compound  symmetry  theory  mass per unit volume [g cm⁻³]  ΔE vs. competing phases [meV per atom]  cohesive energy of the solid [eV atom⁻¹]
LiLaTiO4  I-4  r2SCAN meta-GGA  4.60  116  6.30